Simulation summary

Mn₂CoZn (space group P4mm, tetragonal), (100) biaxial strain, ε = +0.75% / DFT-PBEsol (remark: doubtful; without LO-TO splitting) / highest zone-center phonon 271 cm⁻¹